DFT results

At the r2SCAN+rVV10 level, HfO2 in the polar orthorhombic Pca2_1 phase (stress-free) shows a mean Bader charge of Hf of 2.73 e and a mean Bader charge of O of -1.37 e.